Computed values

At the vdW-DF-cx level, a neutral Mo-on-Ti antisite in TiMoSe4 [Cm] (36-atom cell, from the pure elements) (remark: doubtful: it includes the strain energy of another functional's geometry) shows an energy of formation of 1.00 eV. According to DFT-HSE06, Ge substituting for P in Al2BP2As [I-4m2] (1 in 18) (remark: doubtful: it includes the strain energy of another functional's geometry) has an energy of substitution of 1.93 eV. At the DFT-r2SCAN level, an Ag-on-Mg substitution (site 3 of 3) in ordered BaMg2Sn1.5Ge0.5 [C222, #21] (1 in 12) shows an energy of substitution of 0.46 eV. According to TM, the (10-10) face of CuMg5 [P-62m, #189] (9.2 Å film) has an electronic density of states near the Fermi level (within about 0.2 eV) of 0.436 states/eV per atom. According to DFT-r2SCAN, a neutral Ru-site vacancy (next to 12 Ru) in CoRu3 [P-6m2, #187] (36-atom cell) has an electronic density of states near the Fermi level (within about 0.4 eV) of 0.896 states/eV per atom, a spin polarisation of the electronic states near the Fermi level of -11.84 % and a maximum spin magnetic moment on a single atom of 1.879 μ_B. According to r2SCAN+SOC, BaPt4In6 [I-42m] has an electronic density of states near the Fermi level (within about 0.4 eV) of 0.337 states/eV per atom. According to HSE06+D3(BJ), a neutral Te-on-I antisite defect in HfTeHI [R3m, #160] (28-atom cell) has a calculated max. energy gap near EF of 2.016 eV and a calculated E_gap (HOMO-LUMO) of 0.000 eV. According to TM, a neutral Ti-on-Rh antisite defect in Rh3Ti4 [R-3, #148] (28-atom cell, Rh-rich) (remark: doubtful: it includes the strain energy of another functional's geometry) has an energy of formation of 2.31 eV. At the DFT-HSE06 level, the (100) face of Fe3N2 [Pnma, #62] (8.5 Å film) (remark: doubtful: it includes the strain energy of another functional's geometry) shows an E_surf of 1.51 J/m^2. According to vdW-DF-C09, the (110) face of PdRb2F3Br [Amm2, #38] (7.2 Å film) (remark: doubtful: the cells may differ in a second way, such as a distortion that only some of them made, so their differences needn't come from the stated change) has a calculated band gap of 1.46 eV. According to DFT-r2SCAN, the (10-10) face of AgCo2 [P-3m1, #164] (6.8 Å film) has an avg. NN distance rNN of 2.465 angstrom, a separation of the film's two opposite outermost atomic planes of 5.734 angstrom and a minimum interatomic distance of 2.359 angstrom. At the r2SCAN+rVV10 level, the (11-20) face of Sc2GeN [P63/mmc, #194] (8.0 Å film) shows an E_surf of 1.83 J/m^2.